DFT results

With r2SCAN meta-GGA, we obtain for neutral antisite Se on the In sublattice in Ta$_2$InSe$_2$S$_2$ in Cm (35 atoms per supercell) a density of states within about 0.4 eV of the Fermi level of 0.419 states/eV per atom.